Computed values

Compound	Symmetry	Case	Theory	Remark	Result
V2ZrCo3 intermetallic	P4/mmm	-	DFT-LDA	-	formation energy -0.20 eV/atom
C6H2B2Cl2Se4	P-1	-	r2SCAN+D4	-	electron effective mass 1.18 m_e
iron cobalt germanide (FeCo2Ge)	P4/mmm	+1.6% biaxial strain in the (001) plane	PBEsol+SOC	-	density of states within about 0.2 eV of the Fermi level 0.712 states/eV per atom; largest spin moment on one atom 2.743 μB; largest orbital moment on one atom, in size 0.069 μB
FeCoAl4O8	F-43m	-	r2SCAN meta-GGA	not the ground state	magnetic moment 0.50 μB/atom